Within DD-r2SCAN, the Zr–Zn complex (Zr_Al–Zn_Al) in wurtzite AlN (space group No. 186) (in its lowest form at each charge) (remark: not checked against measurements) is found to have a (+/0) defect level above the top of the valence band of 0.89 eV, a d(ET − EV)/dp, +1/0 level of -3 meV/GPa and a pressure coefficient of the (+1/0) transition level relative to the conduction band, as depth below the CBM of 47 meV/GPa.
Within HSE, the Mo interstitial (Mo_i) in ordered Mg0.125Zn0.875Se (space group No. 216) (an ordered alloy) (remark: a lower state may be missing; less sure for a partly filled d or f shell; the host's gap may be too narrow; this method missed its lab check) is found to have a (3+/2+) defect level above the top of the valence band of 0.69 eV, a (3+/2+) defect level below the bottom of the conduction band of 1.81 eV, a (2+/+) defect level above the top of the valence band of 1.43 eV, a (2+/+) defect level below the bottom of the conduction band of 1.07 eV, a (+/0) defect level above the top of the valence band of 2.27 eV and a (+/0) defect level below the bottom of the conduction band of 0.23 eV.